Compound & Space group & Case & Method & Result \\
\hline
LaIrSiN & P4/nmm, no. 129 & Sb$_{Si}$, 1 out of 8 & HSE06 & electronic density of states near the Fermi level (within about 0.4 eV) 0.217 states/eV per atom \\
Ca3Ni4Sn4 & I-43m & neutral Ni vacancy, 33-atom cell & r2SCAN & electronic density of states near the Fermi level (within about 0.4 eV) 0.585 states/eV per atom \\
sudovikovite (platinum(IV) selenide) & - & Ga$_{Pt}$, 1 out of 9 & r2SCAN+D3(BJ) & electronic density of states near the Fermi level (within about 0.4 eV) 0.199 states/eV per atom \\
Zr$_{3}$Pd$_{4}$Ge$_{2}$Si$_{2}$ & C2/m, no. 12 & As$_{Si}$, 1 out of 6 & HSE06 & electronic density of states near the Fermi level (within about 0.4 eV) 0.258 states/eV per atom \\
Fe$_{2}$Pt$_{3}$Ni$_{3}$ & Pmmm, no. 47 & neutral Pt$_{Fe}$, 32-atom simulation cell & SOGGA & electronic density of states near the Fermi level (within about 0.4 eV) 0.988 states/eV per atom; DOS spin polarization near E$_{F}$ -41.90 %; net spin magnetic moment per cell 34.6 Bohr magnetons; maximum atom-resolved spin moment 3.105 Bohr magnetons \\
Ca$_{5}$Zn$_{2}$Al & Fmmm, no. 69 & Hg$_{Zn}$, 1 out of 8 & r2SCAN & electronic density of states near the Fermi level (within about 0.4 eV) 0.747 states/eV per atom \\
PtSnNb$_{2}$S$_{8}$ & Pm, no. 6 & - & rVV10 & electronic density of states near the Fermi level (within about 0.4 eV) 0.357 states/eV per atom; Hill shear modulus 26.21 GPa; E$_{Hill}$ 65.47 GPa; Poisson's ratio ν$_{H}$ in the Hill approximation 0.249 \\
Sc$_{5}$As$_{3}$ & P6$_{3}$/mcm, no. 193 & neutral V$_{As}$, 32-atom simulation cell & PBEsol & electronic density of states near the Fermi level (within about 0.4 eV) 0.858 states/eV per atom \\
ScZr$_{2}$Al & P4/mmm, no. 123 & Mn$_{Zr}$, 1 out of 16 & HISS & electronic density of states near the Fermi level (within about 0.4 eV) 0.533 states/eV per atom; DOS spin polarization near E$_{F}$ 1.24 %; maximum atom-resolved spin moment 4.475 Bohr magnetons \\
Ba$_{3}$Pt$_{4}$Sn$_{4}$ & I-42m, no. 121 & La$_{Ba}$, 1 out of 9 & vdW-DF & electronic density of states near the Fermi level (within about 0.4 eV) 0.616 states/eV per atom \\
L12-ordered Fe$_{3}$Pt & - & W$_{Pt}$, 1 out of 8 & PBEsol & electronic density of states near the Fermi level (within about 0.4 eV) 1.262 states/eV per atom; DOS spin polarization near E$_{F}$ -19.96 %; net spin magnetic moment per cell 59.06 Bohr magnetons; maximum atom-resolved spin moment 2.536 Bohr magnetons \\
Ti3PtC2 & P63/mmc & neutral C interstitial, 48-atom cell & PBEsol & electronic density of states near the Fermi level (within about 0.4 eV) 0.505 states/eV per atom \\
Y$_{3}$PtZn$_{2}$ & P-3m1, no. 164 & - & r2SCAN+SOC & electronic density of states near the Fermi level (within about 0.4 eV) 0.546 states/eV per atom \\
Nb$_{6}$Mo$_{5}$Ge & Immm, no. 71 & - & HSE03 & electronic density of states near the Fermi level (within about 0.4 eV) 0.513 states/eV per atom \\
Co$_{6}$NiCu$_{3}$ & P3m1, no. 156 & - & PBEsol & electronic density of states near the Fermi level (within about 0.4 eV) 0.943 states/eV per atom; DOS spin polarization near E$_{F}$ -55.13 %; maximum atom-resolved spin moment 1.645 Bohr magnetons \\
Ca$_{3}$Ni$_{4}$Si$_{4}$N$_{3}$ & I4/mmm, no. 139 & - & PBEsol & electronic density of states near the Fermi level (within about 0.4 eV) 0.267 states/eV per atom \\